{"compound": "Ti2TaMoNb2C6", "space_group": "C2", "method": "HSE06", "volume [Å3/atom]": 11}